Simulation summary

At the optB88-vdW level, V₃HfSi₂C₆ (#156) shows a density of states within about 0.4 eV of the Fermi energy of 0.533 states/eV per atom.
At the HSE06 hybrid DFT level, barium niobium oxide (Ba₂Nb₂O₇) (#12) shows a lowest zone-center optical phonon frequency (negative if imaginary) of 59.80 cm-1.
At the r2SCAN meta-GGA level, Ca₂Ba₂SiGeSe₈ (#6) shows a lowest zone-center optical phonon frequency (negative if imaginary) of -49.70 cm-1.
At the PET-MAD-S 1.6 (machine-learned potential) level, LaZn₄Pd intermetallic (#216) shows a lowest zone-center optical phonon frequency (negative if imaginary) of 42.50 cm-1.
According to r2SCAN meta-GGA, Mo2IrZn (P4/mmm) (on the lattice of Fe2IrZn) has a lowest zone-center optical phonon frequency (negative if imaginary) of 129.7 cm-1.
According to r2SCAN meta-GGA, AlIn₅P₄As₂ (#156) has a formation energy per atom of -0.4 eV atom⁻¹.
At the DFT (PBEsol) level, zinc silicide (Zn₃Si) (#47) (on the lattice of Cu3Si) shows a density of states within about 0.2 eV of the Fermi energy of 0.264 states/eV per atom, a ⟨vF⟩ of 13.63 10⁵ m/s, a direction-averaged Drude plasma frequency of 11.99 eV and a bulk resistivity × MFP, directional mean of 5.544 10⁻¹⁶ Ω m².
At the DFT (PBEsol) level, Mg3NiO4 (Pm-3m) (-1.5% uniaxial strain along [110]) shows a cell volume per atom of 9 A^3/atom.
At the SCAN level, GaNb₄C₂P (#187) shows a cell volume per atom of 14 A^3/atom.
According to DFT (PBEsol), barium calcium cadmium oxide (BaCaCdO₃) (#63) has a formation energy per atom of -2.1 eV atom⁻¹.
At the DD-r2SCANH level, tetrarooseveltite (BiAsO₄) shows a computed band-gap energy of 5.1 eV.
At the mBJ level, IrNaRbCsCl₆ (#216) shows an electron band mass of 1.05 m₀.
At the HSE12 level, In4GeS3 (I4/mmm) shows a cell volume per atom of 22 A^3/atom.
According to r2SCAN meta-GGA, Sc₂SeTe (#160) has a density of states within about 0.2 eV of the Fermi energy of 0.654 states/eV per atom, a ⟨vF⟩ of 2.855 10⁵ m/s, a direction-averaged Drude plasma frequency of 2.509 eV, a Drude plasma frequency for light polarized in the basal plane of 2.748 eV, a c-axis unscreened plasma energy of 1.942 eV and a bulk resistivity × MFP, directional mean of 26.00 10⁻¹⁶ Ω m².
At the DFT (PBEsol) level, iron gallium boride (Fe₂GaB₂) (#65) shows a lowest zone-center optical phonon frequency (negative if imaginary) of 144.3 cm-1.
At the r2SCAN meta-GGA level, niobium phosphide (NbP₂) (#12) (+3.6% uniaxial strain along [010], other dimensions held) shows a strain energy per atom of 16.49 meV per atom and a uniaxial stress (+ tensile, − compressive) of 8.625 GPa.
According to r2SCAN meta-GGA, rubidium chromium sulfide (RbCrS₂) (#160) has a cell volume per atom of 22 A^3/atom.
At the r2SCAN meta-GGA level, cesium sodium magnesium antimonide (CsNaMg₂Sb₂) (#99) shows a mean electronic dielectric constant ε∞ of 6.711 and a n∞ (orientational average) of 2.591.
According to r2SCAN meta-GGA, gallium indium arsenide (GaIn₄As₅) (#8) has a cell volume per atom of 27 A^3/atom.
According to r2SCAN meta-GGA, magnesium cadmium zinc sulfide (Mg₂Cd₄ZnS₇) (#160) has a formation energy per atom of -1.1 eV atom⁻¹.
At the r2SCAN+D3(BJ) level, Al₃GaB₂As₆ (#156) shows an electron band mass of 0.24 m₀.
According to GFN1-xTB (tight binding), GeSi₉ (#82) has a computed band-gap energy of 0.5 eV.
According to r2SCAN meta-GGA, KVBrCl5 (Imm2) has a direction-averaged hole mass mh (harmonic mean) of 1.357 m₀.
At the r2SCAN meta-GGA level, scandium aluminum nitride (Sc₃AlN₄) (#65) (-0.5% biaxial strain in the (001) plane) shows a computed band-gap energy of 0.6 eV.